Computed values

Compound & Case & Functional & Remark & Segregation energy from its most stable site in bulk Mo (negative if bound) (most stable site) [eV] \\
\hline
C solute at the bcc Mo Σ7 (321)[$\bar{1}$11] STGB & solute coverage 1.08 atoms/nm² & r²SCAN & this method missed its lab check & -1.85 \\